DFT results

Hg12Sn (space group Im-3) by r2SCAN+rVV10 -> net magnetic moment μ 0.00 μB per atom
BiAlO3 (space group R3m) by DFT (r2SCAN) -> net magnetic moment μ 0.00 μB per atom
Bi2GeSe4 (space group R-3m) by r2SCAN+D4 -> net magnetic moment μ 0.00 μB per atom
LiNb2Te4 (space group P3m1) by optB86b-vdW -> net magnetic moment μ 0.00 μB per atom
Mo3C2 (space group No. 167) by DFT (r2SCAN) -> net magnetic moment μ 0.00 μB per atom
NiRu3P2 (space group No. 26) by DFT (r2SCAN) -> net magnetic moment μ 0.00 μB per atom
layered hexagonal MgMoN2 by r2SCAN+rVV10 -> net magnetic moment μ 0.00 μB per atom
MgGa2H8 (space group No. 164) by r2SCAN+rVV10 -> net magnetic moment μ 0.00 μB per atom
PrNiRh (space group No. 74) by DFT (r2SCAN) (remark: 4f moments left out) -> net magnetic moment μ 0.00 μB per atom
ZrCu2Zn9 (space group I41/amd) by DFT (r2SCAN) -> net magnetic moment μ 0.00 μB per atom
La2SbO (space group P4/nmm) by DFT (r2SCAN) -> net magnetic moment μ 0.00 μB per atom
Ba15FeP48 (space group No. 1) by r2SCANh (remark: the magnetic order is undecided) -> net magnetic moment μ 0.06 μB per atom
FeGa (space group No. 123) by r2SCAN+rVV10 -> net magnetic moment μ 0.00 μB per atom
Hf5N2 (space group No. 15) by r2SCAN+rVV10 -> net magnetic moment μ 0.00 μB per atom
MgSnO3 (space group No. 155) by DFT (r2SCAN) -> net magnetic moment μ 0.00 μB per atom
CaB2O6 (space group Immm) by DFT (r2SCAN) -> net magnetic moment μ 0.00 μB per atom
Sn2Te3 (space group No. 62) by r2SCAN+rVV10 -> net magnetic moment μ 0.00 μB per atom
Sr5PbNb36O96 (space group Pm) by DFT (r2SCAN) -> net magnetic moment μ 0.00 μB per atom
PrIr3B2 (space group No. 191) by DFT (r2SCAN) (remark: 4f moments left out) -> net magnetic moment μ 0.00 μB per atom
Mg18Hg17AlS36 (space group No. 5) by r2SCANh -> net magnetic moment μ 0.00 μB per atom
HfZr7O16 (space group No. 1) by DFT (r2SCAN) -> net magnetic moment μ 0.00 μB per atom
Sc4HfCo5 (space group P4/mmm) by DFT (r2SCAN) -> net magnetic moment μ 0.17 μB per atom
Sc6In2O (space group P-3m1) by r2SCAN+rVV10 -> net magnetic moment μ 0.41 μB per atom
Ni3Si2 (space group No. 63) by DFT-PBEsol -> net magnetic moment μ 0.00 μB per atom
CuSi2Sb3 (space group No. 9) by DFT (r2SCAN) -> net magnetic moment μ 0.00 μB per atom
titanite-type CaTiGeO5 (space group No. 14) by hybrid DFT (HSE06) -> net magnetic moment μ 0.00 μB per atom
Sc5As2S (space group Pnma) by r2SCAN+rVV10 -> net magnetic moment μ 0.00 μB per atom
Pb2La2O7 (space group No. 227) by DFT (r2SCAN) -> net magnetic moment μ 0.00 μB per atom
Sr7Mg16TiO24 (space group No. 42) by DFT (r2SCAN) (remark: the magnetic order is undecided) -> net magnetic moment μ 0.04 μB per atom
Na6Mo10O33 (space group No. 2) by DFT (r2SCAN) -> net magnetic moment μ 0.00 μB per atom
BaMn3O6 (space group No. 12) by r2SCAN+U (remark: the magnetic order is undecided) -> net magnetic moment μ 1.10 μB per atom
Y2GeP (space group No. 63) by hybrid DFT (HSE06) -> net magnetic moment μ 0.00 μB per atom